Simulation summary

r²SCAN+rVV10 gives Sc3CNF2 (P2/m, no. 10) a calculated band-gap energy of 0.32 eV.

r2SCAN meta-GGA predicts that PbMn2O4 (Ama2, no. 40) has a maximum atomic magnetic moment μ_max of 3.14 μB, a saturation magnetization of 0.00 T and a magnetic energy difference ΔE = E_other − E_FM (lowest-energy other order) of -48 meV per magnetic atom.

r2SCAN meta-GGA gives NiRu2B2 (P4/mbm, no. 127) a calculated band-gap energy of 0.00 eV.

r2SCAN meta-GGA gives Nb2ReAu2 (I4/mmm) a bulk modulus K of 225 GPa.